formula & case & functional & remark & result \\
\hline
otherwise H-terminated Si(001)-(2×1) & reaction SiCl2(g) → SiCl2* (addition to dangling bonds; the Si atom bridges the two sites) at the two atoms of one dimer (bare Si and bare Si), lateral cell area of 2.36 nm² & transition-state theory on HSE06-D3(BJ)//r2SCAN+rVV10 with a CCSD(T) cluster correction & r2SCAN+rVV10 missed its lab check on barriers; a lower path may exist & lg(k/s⁻¹), adsorbed state → TS, at 400 °C 4.9; lg(k/s⁻¹), adsorbed state → TS, at 600 °C 6.6; lg(k/s⁻¹), adsorbed state → TS, at 800 °C 7.7; lg(k/s⁻¹), adsorbed state → TS, at 1000 °C 8.4 \\
α-cristobalite SiO$_{2}$(101) slab with 4.9 single Si–OH groups per square nanometer of surface & reaction O-SiH3* + NH2 → O-SiH2* + NH3 (hydrogen abstraction by a radical; following O-H* + SiH3(NiPr2) → O-SiH3* + HNiPr2; the grafted Si is bonded to one O of the surface), lateral cell size 1.63 nm² & transition-state theory on r2SCAN+rVV10 & not checked against measurements; depends by tenths of an eV on whether the radical is hydrogen-bonded; depends on whether the radical takes a hydrogen bond & log10(k$_{f}$/s⁻¹) at 300 °C starting from the adsorbed pre-reaction complex 9.5; log10(k$_{f}$/s⁻¹) at 400 °C starting from the adsorbed pre-reaction complex 9.7 \\
clean Si(001) 2×1 & reaction AsH3(g) → AsH2* + H* (dissociative adsorption; AsH2 goes to the Si atom and H to the Ge atom) at neighbouring atoms of two dimers in one row (bare Si and bare Ge), lateral cell area of 2.36 nm² & transition-state theory on HSE06-D3(BJ)//r2SCAN+rVV10 & r2SCAN+rVV10 missed its lab check on barriers; a state with two lone dangling bonds may have a lower, spin-polarized form & lg(k/s⁻¹), adsorbed state → TS, at 400 °C 9.4; lg(k/s⁻¹), adsorbed state → TS, at 600 °C 10.1; lg(k/s⁻¹), adsorbed state → TS, at 800 °C 10.5; lg(k/s⁻¹), adsorbed state → TS, at 1000 °C 10.8 \\